Simulation summary

t-Hf0.5Zr0.5O2:Gd (P42/nmc) with 6.25% Gd on the cation sublattice and 1.56% charge-compensating V_O on the O sublattice, -2% biaxial strain relative to the polar phase's (111) plane, lowest-energy orientation for this phase, one Hf15Zr15Gd2O63 SQS cell by DFT-PBEsol (remark: the same calculation in r2SCAN+rVV10 missed its lab check; the tetragonal cell is distorted, and is tetragonal only on average) -> film energy relative to the polar orthorhombic phase (Pca2_1) film -7.6 meV per formula unit
antipolar orthorhombic (Pbca) ZrO2 with Sc on 6.25% of the cation sites and compensating vacancies on 1.56% of the O sites, clamped to the polar phase's (001) plane at 0% biaxial strain, in its own lowest orientation, one quasi-random Zr30Sc2O63 cell by DFT-r2SCAN (remark: not checked against measurements) -> film energy relative to the polar orthorhombic phase (Pca2_1) film -5.1 meV per formula unit
monoclinic HfO2 (P21/c), on a (101) polar-phase template at +2% epitaxial strain, each phase in its own minimum-energy orientation by DFT (LDA) (remark: not checked against measurements) -> film energy relative to the polar orthorhombic phase (Pca2_1) film 18.9 meV per formula unit
Pca2₁ Hf0.5Zr0.5O2 with 6.25% Ce on the cation sites, 0% biaxial strain relative to the polar phase's (001) plane, lowest-energy orientation for this phase, one Hf15Zr15Ce2O64 SQS cell by HSE06 on r2SCAN+rVV10 geometries (remark: not checked against measurements) -> film energy relative to the polar orthorhombic phase (Pca2_1) film 0.0 meV per formula unit
monoclinic (P21/c) Hf0.5Zr0.5O2 with Ca on 3.12% of the cation sites and compensating vacancies on 1.56% of the O sites, clamped to the polar phase's (001) plane at +1% biaxial strain, in its own lowest orientation, one quasi-random Zr16Hf15CaO63 cell by DFT-PBEsol (remark: not checked against measurements) -> film energy relative to the polar orthorhombic phase (Pca2_1) film -47.8 meV per formula unit
Y:ZrO2 in the antipolar Pbca phase, 6.25 cation% Y, with compensating V_O on 1.56% of O sites, -3% biaxial strain relative to the polar phase's (001) plane, lowest-energy orientation for this phase, one Zr30Y2O63 SQS cell by r2SCAN+rVV10 (remark: not checked against measurements) -> film energy relative to the polar orthorhombic phase (Pca2_1) film -81.1 meV per formula unit
ZrO2 in the centrosymmetric, antipolar orthorhombic Pbca structure, on a (001) polar-phase template at -3% epitaxial strain, each phase in its own minimum-energy orientation by DFT (LDA) (remark: not checked against measurements) -> film energy relative to the polar orthorhombic phase (Pca2_1) film -90.1 meV per formula unit
Hf0.5Zr0.5O2 with the monoclinic P21/c structure, Y acceptors on 6.25% of the cation sublattice, O-site vacancies (1.56%) providing charge compensation, +2% biaxial strain relative to the polar phase's (001) plane, lowest-energy orientation for this phase, one Hf15Zr15Y2O63 SQS cell by DFT-PBEsol (remark: not checked against measurements) -> film energy relative to the polar orthorhombic phase (Pca2_1) film -77.2 meV per formula unit
Hf0.5Zr0.5O2 with the monoclinic P21/c structure, La acceptors on 6.25% of the cation sublattice, O-site vacancies (1.56%) providing charge compensation, -3% biaxial strain relative to the polar phase's (001) plane, lowest-energy orientation for this phase, one Hf15Zr15La2O63 SQS cell by DFT (LDA) (remark: not checked against measurements) -> film energy relative to the polar orthorhombic phase (Pca2_1) film -2.9 meV per formula unit
Pca2₁ Hf0.5Zr0.5O2 with 6.25% Ti on the cation sites, 0% biaxial strain relative to the polar phase's (001) plane, lowest-energy orientation for this phase, one Hf15Zr15Ti2O64 SQS cell by r2SCAN+rVV10 (remark: not checked against measurements) -> film energy relative to the polar orthorhombic phase (Pca2_1) film 0.0 meV per formula unit